DFT results

| Formula | Space group | System | Functional | Remark | Result |
|---|---|---|---|---|---|
| In-Ga-O in the amorphous phase (In:Ga at. ratio 2:1) | - | In atom (with a share of the trapped electrons; neighbours O at 2.12, 2.16, 2.24 and 2.29 Å; nearest metal In at 3.07 Å; 1.69 Å from the defect) at an O vacancy (charge 0; the missing O was bonded to 4 In; nearest metals In at 1.7 Å, In at 1.9 Å, In at 2.3 Å, In at 2.4 Å and Ga at 3.5 Å) | r2SCAN ΔSCF | not checked against measurements; a learned potential made the glass; it may ionize in a larger cell | In 3d core-level binding energy shift relative to the In average in the defect-free film -0.13 eV |
| amorphous Ir24Ta36N40 | - | melt-quenched | PBEsol | its elements have begun to separate, so it may depend on the cell's size; a learned potential made the glass | typical d_NN(Ir–Ir) 2.60 Å; typical d(Ir–nearest Ta) 2.60 Å; typical d(Ir–nearest N) 2.59 Å; typical d_NN(Ta–Ta) 3.02 Å; typical d(Ta–nearest N) 2.01 Å; typical d_NN(N–N) 2.65 Å |
| amorphous In-Ga-Zn-O (In:Ga:Zn = 1:4:1) | - | In atom (bonded to 6 O; 2.80 Å from the defect) at interstitial H (charge +1; as a hydroxyl; nearest metals Ga at 2.3 Å, Zn at 2.3 Å, Ga at 2.4 Å, Ga at 2.5 Å and In at 2.8 Å) | r²SCAN | not checked against measurements; a learned potential made the glass; without the cell's charged background, about 0.2 eV higher per unit of positive charge; with the core hole its sign may differ | In 1s XPS binding energy shift (initial-state approximation) referenced to the mean of all In sites in the defect-free film -0.23 eV; ΔE_B(In 1s, initial state) with respect to the same site in the defect-free cell 0.32 eV |
| interstitial C at an asymmetric Σ75 (3 -4 0)/(2 -11 10) GB in fcc Ir, 52.2° | - | site ranked 19 of 160 by stability with a machine-learned interatomic potential (1 = most stable), 0.9 solute atoms/nm² | PBEsol + SOC + Landauer transport | the same calculation in r2SCAN missed its lab check on pure metals' clean boundaries | increase in resistance-area product over the clean boundary 0.026 fΩ m²; RA 0.637 fΩ m²; mean electron reflection probability for incidence from the (3 -4 0) grain 55.5 %; mean electron reflection probability for incidence from the (2 -11 10) grain 54.9 %; ballistic Landauer conductance per unit area 0.8664 ×10¹⁵ S/m² |
| hydroxylated α-Al2O3(0001) slab carrying 5.1 terminal OH and 5.1 bridging OH groups per square nanometre | - | reaction O-H* + ZrCl4 → O-ZrCl3* + HCl (first ligand exchange), simulation cell of area 1.37 nm² | RPBE//r2SCAN+rVV10 | r2SCAN+rVV10 missed its lab check on barriers; other bonds change too | energy barrier relative to the adsorbed reactants 1.47 eV; overall barrier for reaction and desorption, taken as the largest uphill energy difference from any earlier to any later state 1.54 eV |
| In-Zn-O in the amorphous phase (In:Zn at. ratio 1:5) | - | O atom (bonded to 4 Zn; 3.49 Å from the defect) at interstitial H (charge -1; as a hydroxyl; nearest metals Zn at 2.4 Å, Zn at 2.6 Å, Zn at 2.7 Å, Zn at 2.9 Å and Zn at 3.0 Å) | HSE06 on r2SCAN geometries | such values missed their lab check; a learned potential made the glass; it may ionize in a larger cell; metals trap two of the electrons, and in HSE06 such forms are almost never as stable as charge +1 | C_Q(¹⁷O) -1.24 MHz |
| bare (0001)-oriented cobalt surface | - | surface Co atom (bonded to 9 Co, and to N of the adsorbate; 0.2 Å above the adsorbate-free surface's top heavy atom; one of 2 alike) beside intact adsorbed benzotriazole, 1.19 nm⁻² coverage | PBEsol ΔSCF on r2SCAN+rVV10 geometries | its lab check passed, but had no case like this; about the mean of a spin-split line | cobalt 2p3/2 core-electron binding energy shift (ΔCEBE) from the same level in the substrate -0.15 eV |
| oxygen vacancy near the Al2O3/Si(001) interface | - | 2.8 Å into the amorphous Al2O3 from interface 1, the upper (001) face of Si against Al2O3, total charge +1, reaction: H in the O vacancy → the vacancy + H on a nearby anion | r2SCAN + harmonic transition-state theory | one path at one site in one model; only H's modes are counted; no tunnelling; not checked against measurements | forward H/D kinetic isotope effect at 125 °C 1.9; forward H/D kinetic isotope effect at 400 °C 1.6; H/D KIE for the reverse step at 125 °C 3.7; H/D KIE for the reverse step at 400 °C 2.3 |
| cubic ordered Ga0.25Al0.75P | P-43m | gadolinium at the gallium position, alloy with an ordered atomic arrangement | DD-RSH-CAM | - | only stable charge state 0.00 e |
| an extra Nb atom in amorphous Zr41Si11N48 | - | relaxed from the largest voids, mean over sites | r²SCAN | a learned potential made the glass | Bader effective charge of Nb at the easiest hop's saddle, positive for electron loss 1.45 e; Nb Bader volume in the transition state for the lowest-barrier migration hop 15.2 Å3; on-site magnetic moment of niobium at the saddle point of the lowest-activation-energy hop 0.1 Bohr magnetons; nearest-neighbour distance of Nb at the saddle point of the lowest-barrier hop 2.04 Å |
| O interstitial near the amorphous HfO2/amorphous In2O3 interface | - | at a depth of 2.5 Å in amorphous HfO2 from interface 1, bonded to 2 Hf + 1 O for q = +2 and to 3 Hf for q = -2 | HSE06 | one site in one model | net spin moment of the cell at charge +1 1 Bohr magnetons; nearest-neighbour distance of the O atom (O–O), q = +1 1.435 Å; IAO charge of the O atom, charge state +1 -0.43 e; largest Hirshfeld atomic magnetic moment, on O, in charge state +1 0.75 Bohr magnetons |
| B-Nb2O5 | C2/c | Rh on Nb's site | r²SCAN | the spin is unsure | on-site magnetic moment of Rh in the +1 charge state, integrated over the PAW sphere 1.22 Bohr magnetons; on-site magnetic moment of Rh in the 0 charge state, integrated over the PAW sphere 0.95 Bohr magnetons; on-site magnetic moment of Rh in the -1 charge state, integrated over the PAW sphere 0.58 Bohr magnetons |